Simulation summary

Fe2Pt3Ni3 [P-4m2, no. 115], ε_biax = -3% in the (001) plane / PBEsol / (001) out-of-plane strain 3.365 %
AgGaSn [I4mm, no. 107], ε_biax = +1% in the (001) plane / PBEsol / (001) out-of-plane strain -1.089 %
ZrTaCoSi2 [I-4m2, no. 119], ε_biax = -3% in the (001) plane / PBE / (001) out-of-plane strain 2.727 %
Co3Pt2Ni3 [P-4m2, no. 115], ε_biax = +0.8% in the (001) plane / LDA / (001) out-of-plane strain -0.932 %
rutile SnO2, ε_biax = +2% in the (001) plane / PBEsol / (001) out-of-plane strain -1.308 %
AgIn3 [I4/mmm], +1% biaxial strain in the (001) plane / PBEsol / (001) out-of-plane strain -0.754 %
Pb4C3Ge [P-4m2, no. 115], ε_biax = +2% in the (001) plane / r2SCAN / (001) out-of-plane strain -2.334 %
Sr2TiNbO6 [I4/m, no. 87], ε_biax = -1.5% in the (001) plane / PBEsol / (001) out-of-plane strain 1.024 %
Th2SbN2 [I4/mmm, no. 139], ε_biax = -3% in the (001) plane / r2SCAN / (001) out-of-plane strain 2.407 %
Na2CaOF2 [P4/mmm], -0.5% biaxial strain in the (001) plane / PBEsol / (001) out-of-plane strain 0.172 %
RbZn4As3 [P4/mmm, no. 123], ε_biax = +1.5% in the (001) plane / PBE / (001) out-of-plane strain -1.229 %
Fe4RhCo3 [P4/mmm, no. 123], ε_biax = -2.4% in the (001) plane / PBEsol / (001) out-of-plane strain 3.520 %
TiNbRu4Al2 [P4/mmm, no. 123], ε_biax = -1% in the (001) plane / r2SCAN / (001) out-of-plane strain 0.821 %
Mn3S2Se [I-4m2], -1.2% biaxial strain in the (001) plane / PBE (remark: not the ground state) / (001) out-of-plane strain 1.657 %
FePdCo2 [I4/mmm, no. 139], ε_biax = -2.4% in the (001) plane / r2SCAN / (001) out-of-plane strain 2.870 %
ThGeO4 [I41/a], -1.5% biaxial strain in the (001) plane / r2SCAN / (001) out-of-plane strain 1.575 %
alpha-WO3 [P4/ncc, no. 130], ε_biax = +2.4% in the (001) plane / r2SCAN / (001) out-of-plane strain -0.872 %
ordered Hf0.5Zr0.5O2 [I41/a, no. 88], ε_biax = +1.5% in the (001) plane / PBEsol / (001) out-of-plane strain -0.575 %
RuNiAl2 [P4/mmm, no. 123], ε_biax = +0.8% in the (001) plane / PBE / (001) out-of-plane strain -0.582 %
ordered Hf0.5Zr0.5N [P4/mmm, no. 123], ε_biax = +2.4% in the (001) plane / PBEsol / (001) out-of-plane strain -0.974 %
InBP2 [P-4m2, no. 115], ε_biax = +1.5% in the (001) plane / r2SCAN / (001) out-of-plane strain -0.961 %
Hf2Ag [I4/mmm, no. 139], ε_biax = +1.5% in the (001) plane / PBEsol / (001) out-of-plane strain -1.951 %
Li4Ti2SiGeO10 [P-4m2], +1.2% biaxial strain in the (001) plane / PBEsol / (001) out-of-plane strain -1.876 %
Ni3Cu3Sn2 [Pmm2, no. 25], ε_biax = +2.4% in the (001) plane / LDA / (001) out-of-plane strain -2.812 %